Formula & Space group & Case & Functional & Remark & Result \\
\hline
SiC & P63mc & double Shockley stacking fault (6,2) on (0001), 4H polytype, Zhdanov numbers counted towards the Si face, under 2% compressive biaxial strain in the plane & PBEsol on r²SCAN geometries & not checked against measurements & fault energy 40.7 mJ/m² \\
gaseous Rh(NH3)⁻ & - & triplet, anion of: amminerhodium & B2GP-PLYP-D3(BJ)//ωB97X-D3(BJ) & the singlet is spin-contaminated, so the true gap is probably about twice this; spin-contaminated; more diffuse functions might bind the anion more; the ion is at best metastable & electronic energy of the singlet relative to the triplet 0.36 eV \\
thermal ALD process for Mo3Si with MoI4 as the first precursor and Si2H6 as the second reactant on Si-terminated Mo3Si(110) & - & doses: 10 Pa for 2 s then 100 Pa for 10 s, with 5 s purges & a mean-field microkinetic model on optB88-vdW//rev-vdW-DF2 (worse than guessing on published processes) & this model missed its lab check; growth from the precursor alone may be false; some by-products' volatility is assumed; unlimited, CVD-like growth from an endless supply of gas, off the film's composition, with solid MoI2 favoured & net Mo growth per cycle (400 °C) 3200 atoms/nm²; net Si growth per cycle (400 °C) 6500 atoms/nm² \\
In & #139 & r2SCAN structure & LAK & - & ballistic conductance per area (across the (001) plane) 1.10 ×10¹⁵ S/m²; ballistic conductance per area (across the (100) plane) 0.968 ×10¹⁵ S/m²; ballistic conductance per area (across the (110) plane) 1.05 ×10¹⁵ S/m²; ballistic conductance per area (across the (101) plane) 1.02 ×10¹⁵ S/m²; ballistic conductance per area (across the (111) plane) 1.03 ×10¹⁵ S/m² \\
SiO2(101) (α-cristobalite, 4.9 single silanols/nm²) & - & band of the bend of OH bonded to Si (the lower in wavenumber of 2 such; one mode per cell) at the reacting site before the step O-Hf(C5H5)(NMe2)2* → O-HfH(C5H5)(NMe2)* + MeN=CH2 (earlier: HfCp(NMe2)3 binds at O-H and loses NMe2 as HNMe2), 1.6 nm² cell & r²SCAN+rVV10 & such values missed their lab check in r2SCAN+rVV10 & harmonic wavenumber 1032 cm-1; harmonic wavenumber with D in place of H 786 cm-1 \\
gas-phase dissociative electron attachment e⁻ + SnH2Me → SnH2 + CH3⁻ & - & - & B2GP-PLYP-D3(BJ)//ωB97X-D3(BJ) & not checked against measurements & thermochemical threshold energy at 0 K 1.72 eV \\
H3PO4-mediated hydrolytic B-O cleavage of B(OH)2-OSi(OH)3 (a cluster representing borosilicate glass) in water & - & 3 further explicit waters, etchant at 1 mol/L, associative path & LC-ωPBE-D3(BJ)/SMD//B3LYP-D4 & this method missed its lab check & Gibbs energy barrier at 25 °C (largest rise from the reactants or any minimum reached first) 53.2 kJ/mol; log10 of the Eyring rate per bond in s⁻¹ (25 °C, 1 mol/L of etchant) 3.5 \\
the gas-phase reaction Ti(MeCp)Et3 → Ti(MeCp)HEt2 + C2H4 & - & - & ωB97M-V//PBE0-D3(BJ) & not checked against measurements & activation enthalpy at 298 K (one step) 127.7 kJ/mol; Gibbs energy of activation at 298 K and 1 bar (one step) 132 kJ/mol; Gibbs energy of activation at 500 K and 1 bar (one step) 135 kJ/mol; Gibbs energy of activation at 700 K and 1 bar (one step) 137 kJ/mol \\
aqueous-phase ligand exchange between [WO2(OH)2(H2O)2] and HF yielding [WO2F(OH)(H2O)2] + H2O & - & - & r²SCAN-D4/SMD//B3LYP-D4 with no outer waters & not checked against measurements, and ωB97M-V/SMD's mean absolute error on binding constants is 8.1 log units & log10 of the equilibrium constant at 25 °C 7.5 \\
amorphous-phase InGaZnO4 & - & O atom (neighbours Ga at 1.84 Å (which has 4 O), Ga at 1.85 Å (4 O), In at 2.21 Å (6 O)), defect-free, quenched sample 8 & LAK ΔSCF on r²SCAN geometries & not checked against measurements; a learned potential made the glass & core-level O 1s binding-energy shift (relative to its element's mean in the defect-free film) 0.48 eV \\
gas-phase reaction SiH2I2 → SiHI + HI & - & - & rev-vdW-DF2//PBE0-D3(BJ) & the same calculation in ωB97M-V missed its lab check on main-group barriers; the saddle lies below the separated products & activation enthalpy at 298 K (one step) 219.7 kJ/mol \\
Si & - & Ta on a lattice site, net spin 0 μB at charge +1 and 1 μB at charge 0 & DD-r²SCAN & one vibration describes it poorly; such values missed their lab check & Huang Rhys factor (charge +1, from the geometry of charge 0) 6.8; effective phonon energy (charge +1, along the +1/0 configuration coordinate) 12 meV; Huang Rhys factor (charge 0, from the geometry of charge +1) 46; effective phonon energy (charge 0, along the +1/0 configuration coordinate) 12 meV; emission width at 0 K (electron capture at charge +1) 0.03 eV \\
monoclinic (P21/c) ZrO2 with Gd on 6.25% of the cation sites, Sc on 6.25% of the cation sites and compensating vacancies on 3.12% of the O sites & - & stress-free, one quasi-random Zr28Gd2Sc2O62 cell & r²SCAN+rVV10 & not checked against measurements & mean optical permittivity 4.75 \\
neutral Tc atom interacting with a neutral Ta atom in vacuum & - & lowest electronic state found, relative to the separate atoms & scalar-relativistic PBE0 & not checked against measurements & interaction energy (0.35 Å apart) 10465.2 eV; interaction energy (0.4 Å apart) 7160.3 eV; interaction energy (0.45 Å apart) 4999.9 eV; interaction energy (0.5 Å apart) 3509.8 eV; interaction energy (0.6 Å apart) 1850.5 eV; interaction energy (0.7 Å apart) 1049.7 eV \\
loss of H⁺ from the neutral complex [HfCl2(OH)2(H2O)2] to give [HfCl2(OH)3(H2O)]⁻ in water & - & - & ωB97M-V/SMD//B3LYP-D4 with no outer waters and a literature proton hydration energy & this method missed its lab check; the method's mean absolute error on like measurements is 4.1 log units & pKa at 25 °C 2.1; standard Gibbs energy of reaction at 25 °C 11.8 kJ/mol \\
alpha-Al2O3 & R-3c & Sb on Al's site, charge -2, atom: Al with 6 O at 1.88 to 2.21 Å, 2.7 Å from the defect & HSE06 ΔSCF on r²SCAN geometries & such values missed their lab check, which had only other elements; less sure, as charge may have moved towards the hole & core-level Al 2p binding-energy shift (relative to the perfect crystal) -0.86 eV \\
gaseous NiCl2(OH2)⁺ & - & doublet, cation of: aquadichloronickel & ωB97M-V//ωB97X-D3(BJ) & spin-contaminated & electronic energy of the quartet relative to the doublet 0.23 eV \\
missing O atom near the interface of amorphous Al2O3 with amorphous InGaZn4O7 & - & 2.1 Å into the amorphous Al2O3 from interface 2, at a site bonded to 3 Al, Fermi level at the VBM of amorphous InGaZn4O7, against O2 molecules & hybrid DFT (HSE06) & one site in one model; a nearby site is lower; a lower state of another sort isn't counted; a lower structure may be missing; not checked against measurements & formation energy (charge +2) 0.12 eV \\
gaseous SnH2(NMe2) & - & name: (dimethylamido)dihydridotin & CCSD(T)//ωB97X-D3(BJ) & not checked against measurements & vertical ionization energy 7.26 eV; adiabatic ionization energy 6.57 eV; vertical electron affinity 1.26 eV; adiabatic electron affinity 1.92 eV; anion vertical detachment energy 2.61 eV \\
model native oxide of Cu: Cu2O(100), bridging OH coverage 5.6 per nm² & - & reaction O-H* + MoCl5 → O-MoCl4* + HCl at a full inhibitor layer of bis(dimethylamino)dimethylsilane (bound by SiMe2(NMe2)2 + H* → SiC4H12N* + C2H7N; 1.4 per nm²), 1.43 nm² cell, gas at 10 Pa & transition-state theory on optB88-vdW//r²SCAN+rVV10 & not checked against measurements; an unconfirmed saddle; with estimated vibrations & log10 of the net rate per site in s⁻¹, ignoring competing reactions (250 °C) 4.1; log10 of the net rate per site in s⁻¹, ignoring competing reactions (400 °C) 4.1; log10 of the net rate per site in s⁻¹, ignoring competing reactions (550 °C) 4.0 \\
an O vacancy near the interface of amorphous HfO2 on amorphous InGaZn4O7 & - & 2.9 Å into the amorphous InGaZn4O7 from interface 2, at a site bonded to 1 Ga + 3 Zn & HISS & one site in one model; shallow levels aren't counted; a lower structure may be missing & stable charge across the gap of amorphous InGaZn4O7 2 e \\
HF* dissociation to F* and H* on the Al/Rh-terminated RhAl(110) surface & - & - & harmonic transition-state theory on rev-vdW-DF2 & this method missed its lab check on barriers & log10 of the forward rate constant in s⁻¹ (200 °C) 11.6; log10 of the forward rate constant in s⁻¹ (300 °C) 11.5; log10 of the forward rate constant in s⁻¹ (400 °C) 11.5; log10 of the backward rate constant in s⁻¹ (300 °C, per site at unit coverages) 2.4; log10 of the reaction probability per collision from the gas (300 °C) -0.4 \\
gas-phase reaction HfCpCl3 + Si(OSiH3)3 → HfCpCl2 + SiCl(OSiH3)3 & - & second reactant: a molecular model of an E′ centre, which is a threefold Si with an unpaired electron; surface modeled: silica & PW6B95-D3(BJ)//ωB97X-D3(BJ) & not checked against measurements; strong spin-orbit coupling is left out & reaction enthalpy at 298 K -8.1 kJ/mol \\
intermediate complex in the ligand exchange Al(CH3)2Cl + BH3 → AlH(CH3)2 + BH2Cl in the gas phase & - & singlet, with both the old and the new bonds & ωB97X-D3(BJ) & - & Al-Cl distance (bond that the reaction breaks) 2.24 Å; Al-Cl Mayer bond order (bond that the reaction breaks) 0.69; B-H distance (bond that the reaction breaks) 1.27 Å; B-H Mayer bond order (bond that the reaction breaks) 0.60; Al-H distance (bond that the reaction forms) 1.78 Å; Al-H Mayer bond order (bond that the reaction forms) 0.35 \\